Simulation summary

formula; symmetry; case; method; remark; result
Ti3VCo4; P4/mmm; -; optPBE-vdW; -; formation energy -0.33 eV atom⁻¹
corundum-type Ta2Mg4O9; -; (0001)-plane biaxial strain: +0.75%; GGA-PBEsol; doubtful; direction-averaged hole mass m_h (harmonic mean) 2.736 m_e
SnCu2Te3; Cmc21; (001)-plane biaxial strain: +2%; GGA-PBEsol; -; "density of states within about 0.4 eV of the Fermi energy 0.369 states/eV per atom; strain energy E_s 6.058 meV atom⁻¹; ⟨σ_∥⟩ (tension positive) 1.827 GPa"
HgBeP; P63/mmc; -; r²SCAN; -; density of states within about 0.2 eV of the Fermi energy 0.311 states/eV per atom
Ge2Sn2STe3; P4mm; -; r²SCAN; -; formation energy -0.14 eV atom⁻¹
HfGeO4 (hafnium germanate); I41/amd; -; GGA-PBEsol; -; "C13 143.2 GPa; C33 457.2 GPa; C44 90.36 GPa; isotropic Poisson ratio (VRH) 0.315; v_L (polycrystal) 6.646 km s⁻¹; transverse elastic wave velocity in the polycrystal 3.453 km s⁻¹"
AuSrO2; C2/m; -1.5% uniaxial deformation along [010]; HSE; -; "calculated direct band gap 3.011 eV; strain energy E_s 1.847 meV atom⁻¹; longitudinal stress in uniaxial tension (+) or compression (−) -2.333 GPa"
Hf5CrCo4; P4/mmm; -; PET-OMat-S (machine-learned potential); -; lowest optical phonon frequency at Γ (imaginary shown as negative) 43.18 1/cm
Cu3Nb; Pm-3m; -; DFT-LDA; doubtful; net magnetization 0.00 μ_B/atom
BiSeI (bismuth selenoiodide); P21/m; -; rev-vdW-DF2; -; CBM effective mass 0.22 m_e
Cu2PdTe6; P-31m; (0001)-plane biaxial strain: +1.5%; r²SCAN-L; -; density of states within about 0.2 eV of the Fermi energy 0.544 states/eV per atom
Ge5Si8C; R3m; -; r²SCAN; -; volume 19.6 Å³/atom
Rb2ZnHgF6; Fm-3m; -; PET-MAD-S 1.6 (machine-learned potential); -; volume 16.0 Å³/atom
HfAc2N2S2; I4/mmm; -; HSE; -; "onset of the high-absorption region (α ≥ 10/μm) 3.713 eV; reflectivity at 589 nm 21.90 %; refractive index at 589 nm 2.759; extinction coefficient k at 589 nm 0.004; refractive index at 193 nm 2.762; extinction coefficient k at 193 nm 1.538"
AuNiCr2; P4/mmm; -; SCAN+rVV10; -; net magnetization 0.16 μ_B/atom
Al3Sc2SiGe; P-1; -; GGA-PBEsol; -; volume 17.0 Å³/atom